DFT results

Crystal  Case  Theory  Remark  Segregation energy from its most stable site in bulk Cu (negative if bound) (most stable site) [eV]
Co at the Σ27 (115)[1-10] symmetric tilt grain boundary in fcc Cu  1.0 solute atoms per nm²  PBEsol  the same calculation in r2SCAN missed its lab check; may depend on the cell's size; the solute's site lies off the boundary plane  0.10